Compound & Functional & Remark & Energy change of the surface reaction, each species adsorbed on its own [eV] \\
\hline
the reaction CH3CHCH* → CH3CCH* + H* on Ru(0001) & rev-vdW-DF2 & not checked against measurements & -0.52 \\